Q: What does PBEsol give for Ni6PtPd in Cm?
A: The mean distance from the Ni site to its 12 nearest neighbours is 2.541 Å.

Q: What does PBEsol give for Ni3AgCu4 in P2/m?
A: The mean distance from the Ni site to its 12 nearest neighbours is 2.546 Å.

Task: estimate the r2SCAN result for V3Ni2 in C2/c.
Answer: mean distance from the Ni site to its 12 nearest neighbours 2.567 Å

Q: What does PBEsol give for Ag4NiIn3 in P2/m?
A: The mean distance from the Ni site to its 12 nearest neighbours is 2.873 Å.

Q: What does PBEsol give for CoNi3In2 in Cm?
A: The mean distance from the Ni site to its 12 nearest neighbours is 2.664 Å.

Q: What does r2SCAN give for Ni3PtCu4 in P2/m?
A: The mean distance from the Ni site to its 12 nearest neighbours is 2.551 Å.